DFT (r2SCAN) run on Hf2Ge0.5Ga0.5 (I4/mcm), random alloy finished: V/N = 19.4 Å^3/atom
DFT (r2SCAN) run on hexagonal La6PtSn2 (P-62m, No. 189), (10-10)-oriented surface, outermost layer half a plane of La2Pt, subsurface La finished: E_surf = 0.86 J m⁻²